PBE0-D3(BJ)//ωB97X-D3(BJ) run on the gas-phase dissociation GaCl(OiPr) → GaCl + OiPr (remark: not checked against measurements) finished: BDE at 0 K = 1.50 eV
CCSD(T)//ωB97X-D3(BJ) run on removal of one hydrogen atom from an isolated GeH₃F molecule to leave GeH₂F (remark: not checked against measurements) finished: BDE at 0 K = 3.63 eV